DFT results

formula & symmetry & system & method & remark & highest zone-center phonon [cm-1] \\
\hline
Mo3 Ru2 V6 Zn1 & #71 & - & GGA-PBEsol & without LO-TO splitting & 311 \\
Cd1 Hf1 N2 & #166 & - & GGA-PBEsol & without LO-TO splitting & 602 \\
ordered Cd$_{0.25}$Hg$_{0.25}$Zn$_{0.5}$S & #111 & - & Hartree-Fock+SOC & without LO-TO splitting & 313 \\
Mg2HfO4 & C2/m & - & GGA-PBEsol & without LO-TO splitting & 725 \\
Ag3Tl2BiO6 & C2/m & +1.6% biaxial strain in the (100) plane & PBE0-1/3+SOC & without LO-TO splitting & 558 \\
Ge1 O1 Ti2 & #160 & - & r²SCAN & without LO-TO splitting & 478 \\
Ge2Sn3 & R3m & +3% biaxial strain in the (0001) plane & r²SCAN & without LO-TO splitting & 219 \\
ordered In$_{0.6}$Al$_{0.4}$P$_{0.2}$Sb$_{0.8}$ & #160 & +3% equibiaxial strain in (0001) & PET-OMat-S (machine-learned potential) & without LO-TO splitting & 399 \\